{"formula": "RuO2 on Ru(0001) with 3.9 preadsorbed C atoms per nm²", "case": "1.02 nm² surface supercell", "xc": "rev-vdW-DF2", "remark": "the search may have missed a lower arrangement of the layer", "shortest Ru-Ru bond length at the adsorbate/surface interface [Å]": 2.57, "minimum adsorbate–surface O–Ru distance [Å]": 2.05, "longest intra-adsorbate Ru-O bond length [Å]": 1.99}
{"formula": "OH-terminated α-cristobalite SiO2(101) bearing 4.9 single Si–OH groups per square nanometer", "case": "O atom (in a molecule with no bond to the surface; bonded to H and C; accepting 2 H bonds from O, donating an H bond to O) of intact adsorbed MeOH, coverage = 0.61/nm2", "xc": "HSE06 ΔSCF on r2SCAN+rVV10 geometries", "remark": "its lab check passed, but had no case like this", "BE(O 1s) relative to E_vac of the surface prior to adsorption (single-line experimental calibration) [eV]": 539.12, "ΔBE(O 1s) vs. the substrate peak [eV]": 1.17}
{"formula": "amorphous InGaZnO4 with 6.9 OH per nm²", "case": "etch step HCl(g) → Cl (on 1 Ga) + H (on 1 O) (HCl splitting its H-Cl bond, starting over Zn and O), 1.16 nm² cell", "xc": "HSE06-D3(BJ)//r2SCAN+rVV10", "remark": "not checked against measurements; one patch of a glass that a learned potential made; the surface is metastable, as it has a lower form", "ΔE_rxn (separated reactants → product) [eV]": -1.08}
{"formula": "rupture of the Si–O bond in the Si(OH)2-O moiety of the Si(OH)2O(SiH2O) ring (a cluster mimicking strained SiO2) by H3PO4 in aqueous medium", "case": "3 added explicit waters, c(etchant) = 1 mol/L, along the associative path", "xc": "B3LYP-D4/C-PCM", "remark": "this method missed its lab check", "free-energy increase ΔG at 25 °C between the two states identified by ωB97M-V as setting the barrier [kJ/mol]": 21.4}